- TaAl3 [I4/mmm], D022 structure, in uniaxial strain normal to (110), lateral lattice held: r2SCAN Ta-Al bond length (most elongated bond of this type) under a tensile strain of 0% 2.710 Å, Ta-Al bond length (most elongated bond of this type) under a tensile strain of 1.2% 2.743 Å, Ta-Al bond length (most elongated bond of this type) under a tensile strain of 3% 2.792 Å, Ta-Al bond length (most elongated bond of this type) under a tensile strain of 6% 2.873 Å, Ta-Al bond length (most elongated bond of this type) under a tensile strain of 9% 2.954 Å, Ta-Al bond length (most elongated bond of this type) under a tensile strain of 12% 3.036 Å